At the DLPNO-CCSD(T)/CBS//B3LYP-D4 plus ωB97M-V/SMD solvation with no outer waters level, the aqueous half-reaction [AsO(OH)3] + 2 H⁺ + 2 e⁻ ⇌ [As(OH)3] + H2O (remark: the same calculation in ωB97M-V/SMD missed its lab check; the method's mean absolute error on like measurements is 0.29 V) shows a standard half-cell reduction potential versus SHE of 0.67 V.
According to ωB97M-V/SMD//B3LYP-D4 with 12 explicit outer waters, the aqueous half-reaction [RuO2(H2O)4]²⁺ + 2 H⁺ + 2 e⁻ ⇌ [RuO(H2O)5]²⁺ (remark: the method's mean absolute error on like measurements is 0.19 V) has a standard half-cell reduction potential versus SHE of 1.70 V.
According to r²SCAN-D4/SMD//B3LYP-D4 with 12 explicit outer waters, the aqueous half-reaction [V(H2O)6]³⁺ + e⁻ ⇌ [V(H2O)6]²⁺ (remark: the method's mean absolute error on like measurements is 0.30 V) has a standard half-cell reduction potential versus SHE of -0.42 V.
According to ωB97M-V/SMD//B3LYP-D4 with no outer waters, the aqueous half-reaction [MoOF5(OH)]²⁻ + H⁺ + e⁻ ⇌ [MoOF5]²⁻ + H2O (remark: this method missed its lab check; the method's mean absolute error on like measurements is 0.49 V) has a standard half-cell reduction potential versus SHE of 1.57 V.
At the ωB97M-V/C-PCM//B3LYP-D4 with no outer waters and a literature proton hydration energy level, the aqueous half-reaction [RuF2(H2O)4]⁺ + e⁻ ⇌ [RuF2(H2O)4] (remark: the same calculation in ωB97M-V/SMD missed its lab check) shows a standard half-cell reduction potential versus SHE of 0.08 V.
According to DLPNO-CCSD(T)/CBS//B3LYP-D4 plus ωB97M-V/SMD solvation with no outer waters, the aqueous half-reaction [AsO3(OH)]²⁻ + 2 H⁺ + 2 e⁻ ⇌ [AsO2(OH)]²⁻ + H2O (remark: the same calculation in ωB97M-V/SMD missed its lab check; the method's mean absolute error on like measurements is 0.29 V) has a standard half-cell reduction potential versus SHE of 0.12 V.
According to PBE0-D3(BJ)/SMD//B3LYP-D4 with 12 explicit outer waters, the aqueous half-reaction [Mn(OH)3(H2O)3] + H⁺ + e⁻ ⇌ [Mn(OH)2(H2O)4] (remark: the method's mean absolute error on like measurements is 0.19 V) has a standard half-cell reduction potential versus SHE of 0.82 V.
At the LC-ωPBE-D3(BJ)/SMD//B3LYP-D4 with no outer waters and a literature proton hydration energy level, the aqueous half-reaction [MnF(H2O)5]²⁺ + e⁻ ⇌ [MnF(H2O)5]⁺ (remark: the same calculation in ωB97M-V/SMD missed its lab check; the method's mean absolute error on like measurements is 0.44 V) shows a standard half-cell reduction potential versus SHE of 1.55 V.